DFT results

DFT (PBEsol) predicts that NiTi martensite has a density of states within about 0.2 eV of the Fermi level of 0.690 states/eV per atom and a mean Fermi velocity of 2.093 10⁵ m/s.
HSE06 hybrid DFT predicts that a tetragonal Au5CuBi4(110) slab [I4, #79] (6.1 Å film) (remark: doubtful) has a density of states within about 0.2 eV of the Fermi level of 0.338 states/eV per atom.
r²SCAN+rVV10 predicts that a tetragonal Co2Ge(001) slab [P4/nmm, #129] (11.7 Å film) has a density of states within about 0.2 eV of the Fermi level of 0.758 states/eV per atom, a spin polarisation near the Fermi level of -35.07 % and a largest spin moment on one atom of 1.626 μB.
r²SCAN+rVV10 predicts that monoclinic Ti3Ni2Si4 [C2/m, #12] has a density of states within about 0.2 eV of the Fermi level of 0.451 states/eV per atom.
DFT (PBEsol) gives cubic TbPo [Fm-3m, #225] a density of states within about 0.2 eV of the Fermi level of 4.621 states/eV per atom, a mean Fermi velocity of 0.716 10⁵ m/s, a spin polarisation near the Fermi level of -90.12 % and a largest spin moment on one atom of 5.595 μB.
DFT (PBEsol) predicts that a rhombohedral Pt2NiIn4(10-11) slab [R-3m, #166] (10.9 Å film) has a density of states within about 0.2 eV of the Fermi level of 0.517 states/eV per atom.
r²SCAN+rVV10 gives a tetragonal TiNi4Al5(110) slab [P4/mmm, #123] (4.0 Å film) a density of states within about 0.2 eV of the Fermi level of 0.550 states/eV per atom, a spin polarisation near the Fermi level of 9.45 % and a largest spin moment on one atom of 0.802 μB.
HSE06 hybrid DFT predicts that a tetragonal LaPtAuSi2(100) slab [P4/nmm, #129] (8.6 Å film) has a density of states within about 0.2 eV of the Fermi level of 0.441 states/eV per atom.